Simulation summary

[PET-MAD-S 1.6 (machine-learned potential)] TiRh4ZnInGa (I-4m2): bulk modulus K = 176 GPa